Calculated properties

Crystal  Symmetry  System  Functional  Remark  Formation energy [eV]
ordered ZnS0.5Se0.5  P-4m2  neutral Zn-site vacancy (V(Zn)), 32-atom supercell, elemental reference states  PET-OMat-S (machine-learned potential)  -  3.48
rock-salt SnTe  Fm-3m  neutral Sn vacancy, 32-atom cell, Te-rich  GGA-PBE  doubtful  0.40
wurtzite magnesium monoxide  P63mc  neutral Mg-site vacancy (V(Mg)), 48-atom host supercell, O-rich regime  GGA-PBE  -  3.29
Ga3AlO6  R3  neutral Al vacancy, 40-atom cell, from the pure elements  GGA-PBEsol  -  12.34